Simulation summary

Task: estimate the LC-ωPBE-D3(BJ)/SMD//B3LYP-D4 result for the aqueous cleavage of the Si-O bond of SiF3-OSi(NH2)3 (a cluster model of silicon oxynitride) by OH⁻ (3 further explicit waters, etchant at 1 mol/L, associative path) (remark: this method missed its lab check).
Answer: ΔG‡ at 25 °C (maximum rise in G from the reactants or any prior minimum) 56.0 kJ mol⁻¹ and log₁₀(k_TST/s⁻¹) per bond (25 °C, [etchant] = 1 M) 3.0

Q: What does RPBE//rev-vdW-DF2 give for BHF2* dissociation to BHF* + F* at the (111) surface of molybdenum (remark: not checked against measurements)?
A: The ΔE_rxn (species adsorbed separately) is -0.39 eV.

Q: What does RPBE//rev-vdW-DF2 give for the reaction Ru(acac)2* → Ru(acac)* + acac* on Al-terminated RuAl(100) (acac: acetylacetonate)?
A: The transition-state energy relative to the adsorbed reactant is 0.66 eV.

Q: What does rev-vdW-DF2 give for Si2Cl6* → SiCl2SiCl3* + Cl* on O-precovered, Si-terminated tetragonal MoSi2(112) (9.7 O/nm²) (in-plane cell area 1.24 nm²) (remark: this method missed its lab check on clean surfaces' barriers; the layer has a lower arrangement that the search missed; the surface itself rearranges; counts from the reactant's rearranged layer; the search may have missed a lower arrangement of the layer; may include a further rebuilding of the surface; the barrier may be too low, as DFT didn't follow the whole path)?
A: The apparent activation energy relative to the gas-phase reactant is 0.42 eV.

Q: What does r2SCAN+rVV10 give for AlN(0001) having three Al–NH2 and one Al–NH3 per four top-layer Al atoms, with 3.0 Al–NH2 per nm² then converted to Al–Cl (surface area of 1.00 nm² per cell) (remark: from a provisional projection; the polar slab has an unscreened field)?
A: The ICOHP(Cl-Al), mean for added Cl bonded to 1 Al is -6.21 eV and the ICOBI_avg (Cl–Al) for added Cl with 1 Cl–Al bonds is 0.69.

Q: What does transition-state theory on HSE06-D3(BJ)//r2SCAN+rVV10 give for (cyclopentadienyl)tris(dimethylamido)hafnium adsorbed on a-HfO2 (6.7 OH/nm²) (1.19 nm² slab cell, gas phase at 10 Pa) (remark: not checked against measurements; includes a rearrangement of the surface; one patch of a glass that a learned potential made)?
A: The log10 θ_mol,eq (fractional, non-reactive) at 250 °C is -3.2.

Task: estimate the ωB97M-V without VV10//ωB97X-D3(BJ) result for gaseous ReI3 (name: rhenium triiodide).
Answer: net dipole moment 0.47 D

Q: What does r2SCAN give for a freestanding 1.23-nm-thick (111)-oriented thin film of CoSi2 (Fm-3m) (atomic layers: 12, termination: Si on Co (both surfaces), as-cut outer layer spacing: 0.77 Å, adsorbate: N (ordered, top surface), coverage: 8.2 atoms/nm², temperature: 300 K, current direction: [1-21]) (remark: not checked against measurements; the adsorbed layer is unstable against desorbing as molecules)?
A: The ballistic electrical conductance per unit transverse length is 11.4 G₀/nm, the Sharvin conductance per unit cross section GSh/A is 0.720 ×10¹⁵ S/m², the ballistic conductance per area normalized to the bulk value is 0.887, the conductivity normalised by its bulk value at the same constant τ is 0.580 and the G_bal/G_bal,clean along the same crystal direction is 0.847.

Q: What does scalar-relativistic r2SCAN give for an isolated pair of neutral B and Sc atoms (lowest electronic state found, spin-unrestricted)?
A: The ⟨S^2⟩ at 0.8 Å separation is 0.00, the ⟨S^2⟩ at 0.9 Å separation is 0.00, the ⟨S^2⟩ at 1 Å separation is 0.00, the ⟨S^2⟩ at 1.1 Å separation is 0.00, the ⟨S^2⟩ at 1.2 Å separation is 0.00 and the ⟨S^2⟩ at 1.3 Å separation is 0.00.

Task: estimate the HSE06 result for iron incorporated on the molybdenum sublattice (Fe_Mo) in 3R-MoS2 (R3m) (chemical potentials referenced to the elemental phases) (remark: a hybrid suits this metal reservoir poorly; not checked against measurements).
Answer: defect formation energy E^f for a mid-gap Fermi level 3.38 eV, favoured charge state with the Fermi energy at the middle of the band gap -1 e, defect formation energy of the 0 charge state for EF at the valence band edge 3.62 eV, defect formation energy of the -1 charge state for EF at the valence band edge 4.05 eV and defect formation energy of the -3 charge state for EF at the valence band edge 6.27 eV

Task: estimate the PBE0-D3(BJ)//ωB97X-D3(BJ) result for the reaction GeH2(CO)(g) + e⁻ → GeH(CO)⁺(g) + H(g) + 2e⁻ (remark: not checked against measurements).
Answer: reaction threshold energy from thermochemistry at 0 K 10.50 eV

Task: estimate the PBE0-D3(BJ)/SMD//B3LYP-D4 with no outer waters result for the aqueous conversion of [Cu(OH)(H2O)5]⁺ (octahedral, doublet) to [Cu(OH)(H2O)3]⁺ (square planar, doublet) (water in the balanced reaction taken as liquid) (remark: not checked against measurements).
Answer: ΔG⦵ at 25 °C 8.0 kJ mol⁻¹

Q: What does HSE06 give for wurtzite AlN co-doped with Li (8.33% of cation sites) and Hf (16.7% of cation sites) (cell and ions relaxed to zero stress, single Al36Hf8Li4N48 SQS cell) (remark: the same calculation in r2SCAN+rVV10 missed its lab check)?
A: The ε∞,⊥ is 4.60 and the electronic dielectric constant along [0001] is 4.81.

Q: What does PBEsol + Boltzmann transport with a constant mean free path give for LaAuSb (P63/mmc) (r2SCAN structure) (remark: the same calculation in r2SCAN missed its lab check; without dispersion, so weakly bound layers or chains may lie too far apart; its Fermi surface is small, so slight doping could change this greatly)?
A: The normal Hall coefficient at 295 K (low field along a, negative for n-type conduction) is 192 ×10⁻¹⁰ m³/C, the 295 K low-field ordinary Hall coefficient (B along c, electrons negative, holes positive) is 238 ×10⁻¹⁰ m³/C and the orientation-averaged normal Hall coefficient at 295 K (low field, negative for n-type conduction) is 207 ×10⁻¹⁰ m³/C.

Task: estimate the r2SCAN + T-matrix and Boltzmann transport result for P on B's site in cubic BAs (F-43m) (charge +1, 1 unpaired electron, no free-carrier scattering, 1e20 defects/cm³) (remark: this method missed its lab check on dopants that give free carriers; leaves out scattering by the defect's spin or reorientation; rough, as its electronic state depends on the k-points).
Answer: loss of lattice thermal conductivity (LTC) at room temperature 92 % and additional thermal resistivity at room temperature 7.7 m K/kW

Task: estimate the rev-vdW-DF2 result for B in place of one Ta atom 0.9 Å below the N-terminated ε-TaN(10-11) surface (B relaxes off the site).
Answer: height h of B above the top atoms of the bare surface -0.58 Å, displacement Δr of B from its nominal lattice site 1.08 Å, shortest B–N distance 1.44 Å, Bader charge on B 1.25 e and Δr_max (host atoms) 0.44 Å

Q: What does CCSD(T)//ωB97X-D3(BJ) give for the removal of one hydrogen atom from an isolated P(O)H2 molecule to leave P(O)H (remark: not checked against measurements)?
A: The bond strength (BDE, 0 K) is 2.00 eV.

Q: What does r2SCAN+rVV10 give for the reaction Cl* → Cl(g) (desorption of a radical) at a surface Al atom on otherwise H-covered AlN(0001) (H on three top atoms in four, a neighbouring Al bears H, 1.00 nm² cell) (remark: not checked against measurements)?
A: The desorption energy, ΔE_des is 5.29 eV.

Q: What does r2SCAN give for a Zn atom (bonded to 4 O; 3.15 Å from the defect) at an O vacancy (charge +2; the missing O was bonded to 2 In and 2 Zn; nearest metals Zn at 2.0 Å, In at 2.2 Å, In at 2.5 Å, Zn at 2.6 Å and Ga at 3.1 Å) in InGaZnO4 with an amorphous structure (remark: not checked against measurements; a learned potential made the glass; includes a lasting rearrangement of the glass; without the cell's charged background, about 0.2 eV higher per unit of positive charge; with the core hole its sign may differ)?
A: The initial-state contribution to the Zn 1s binding energy shift from the average over Zn atoms in the defect-free film is 0.19 eV and the initial-state Zn 1s core-level shift (CLS) from the same atom's binding energy in the pristine structure is 0.41 eV.

Task: estimate the HSE06 result for polar orthorhombic HfO2 (space group Pca2_1) with 3.12% of the cations replaced by La and 1.56% of the anions replaced by F (at zero stress, single quasirandom Hf31LaO63F supercell without domain walls, tensor axes: 1 long axis, 3 along P (P = 0 in fluorite)) (remark: not checked against measurements).
Answer: elastic constant C44 96 GPa, elastic constant C55 88 GPa and elastic constant C66 130 GPa

Q: What does ωB97M(2)//PBE0-D3(BJ) give for the gas-phase reaction InBr3(OH2) → InBr3 + H2O (remark: this method missed its lab check)?
A: The bond-breaking enthalpy at 298 K is 72.4 kJ mol⁻¹.

Q: What does ωB97X-D3(BJ) give for gaseous In(tBu)2⁻ (singlet, anion of: bis(tert-butyl)indium)?
A: The stockholder (Hirshfeld) charge on In is -0.04 e and the Hirshfeld charge on each tert-butyl ligand is -0.48 e.

Q: What does r2SCAN+rVV10 give for one Au atom on free-standing monolayer 1H-MoS2 with one S vacancy in the upper face, at 6% biaxial tension (where it lands from above) (remark: this method missed its lab check)?
A: The z − z_mid, with z_mid the mid-plane of the sheet is 1.71 Å.

Q: What does r2SCAN+rVV10 give for the reaction O-H* + MoO2Cl2 → O-MoO2Cl* + HCl at a full inhibitor layer of acetic acid (bound by AcOH + OH* → C2H3O2* + H2O; 5.7 per nm²), less one molecule per cell, on w-CoO(0001) with a bridging OH density of 5.7 × 10¹⁴ cm⁻² (Co native oxide model) (A = 1.40 nm² per cell) (remark: not checked against measurements; a higher saddle may lie on the way)?
A: The transition-state energy referenced to the reactants at infinite separation is -1.03 eV, the activation barrier relative to the adsorbed state is 0.82 eV and the change in transition-state energy on inhibition, inhibited minus uninhibited, most favourable site on each surface is 0.61 eV.

Task: estimate the optB88-vdW//rev-vdW-DF2 result for NH3 adsorbed on Mo/N-terminated β-Mo2N(001) (remark: the same calculation in rev-vdW-DF2 missed its lab check on binding energies; the program warned about an electronic state).
Answer: harmonic ΔG_ads at 200 °C, 10 Pa -0.17 eV, harmonic ΔG_ads at 300 °C, 10 Pa 0.05 eV and harmonic ΔG_ads at 400 °C, 10 Pa 0.26 eV

Task: estimate the r2SCAN result for a Ga atom (bonded to 5 O; 2.77 Å from the defect) at interstitial H (charge -1; as H on metal; nearest metals In at 1.8 Å, In at 1.9 Å, Ga at 2.8 Å, Ga at 3.0 Å and Ga at 3.7 Å) in amorphous In-Ga mixed oxide with a molar In-to-Ga ratio of 3:1 (remark: such values missed their lab check; a learned potential made the glass; usually not the lowest form at this charge).
Answer: ⁷¹Ga quadrupole coupling constant (C_Q) 16.7 MHz and asymmetry parameter of the nuclear quadrupole interaction 0.53

Task: estimate the transition-state theory on r2SCAN+rVV10 result for tricarbonyl(1,3-cyclohexadiene)ruthenium adsorbed on a full inhibitor layer of bis(dimethylamino)dimethylsilane (bound by SiMe2(NMe2)2 → SiC4H12N* + C2H6N*; 1.1 per nm²), less one molecule per cell, on pristine TiN(100) (1.78 nm² slab cell, gas phase at 10 Pa) (remark: not checked against measurements; with estimated vibrations).
Answer: log10 θ_mol,eq (fractional, non-reactive) at 250 °C -4.4

Task: estimate the LAK on r2SCAN geometries result for an In atom (bonded to 6 O; 2.35 Å from the defect) at an O vacancy holding one H (charge -1; as H on metal; the missing O was bonded to 2 In and 2 Ga; nearest metals Ga at 1.8 Å, Ga at 2.2 Å, In at 2.3 Å, In at 2.3 Å and Ga at 3.4 Å) in amorphous In-Ga-Zn-O (In:Ga:Zn = 4:1:1) (remark: such values missed their lab check, which had only other elements; a learned potential made the glass; the structure isn't a minimum in HSE06; it may ionize in a larger cell; metals trap two of the electrons, and in HSE06 such forms are almost never as stable as charge +1).
Answer: indium-115 quadrupolar coupling C_Q -68 MHz

Q: What does rev-vdW-DF2 give for Cp adsorbed on Al/Ni-terminated NiAl(110) precovered with 12.2 Al per nm² (in-plane cell area 1.64 nm²) (remark: this method missed its lab check on clean surfaces)?
A: The formation energy ΔEf with respect to gaseous CH4 and H2 is 5.03 eV.

Task: estimate the PBEsol result for tetragonal (P42/nmc) HfO2 with Ce on 6.25% of the cation sites, the dopants occupying adjacent cation planes in turn, normal to the b axis of the polar phase (unstrained Hf30Ce2O64 supercell).
Answer: smallest of the three pseudocubic lattice parameters 5.068 Å, second-longest pseudocubic lattice parameter 5.069 Å and max(apc, bpc, cpc) 5.182 Å

Task: estimate the r2SCAN result for the nitrogen–phosphorus complex (N_i–P_C) in 4H-SiC (P63mc) (4H polytype, charge 0, C1 symmetry, local vibrational mode: the highest of 2 found about its light atoms, an asymmetric C-N-Si stretch).
Answer: harmonic wavenumber 1301 1/cm, harmonic frequency ω with nitrogen-15 substituted for the defect's nitrogen-14 atom 1273 1/cm and harmonic LVM frequency ω with ¹³C instead of ¹²C at one C neighbor 1.43 Å from the defect N atom 1288 1/cm

Q: What does ωB97X-D3(BJ) give for gaseous PMe2(NHMe) (name: dimethyl(methylamino)phosphine)?
A: The P–C interatomic distance (central atom to ligand) is 1.836 Å, the P–N interatomic distance is 1.702 Å, the C-P-C bond angle is 98 deg, the C-P-N bond angle (min.) is 101 deg and the maximum C–P–N valence angle is 104 deg.